DFT results

* hexagonal AlBNSb (space group P6̄m2): LDA frequency of the lowest Γ-point optical mode (negative values denote imaginary frequencies) -216.3 1/cm
* BaSrHfTiO6 (space group F-43m), at 5 GPa: PBEsol frequency of the lowest Γ-point optical mode (negative values denote imaginary frequencies) -82.80 1/cm, average high-frequency dielectric constant 5.381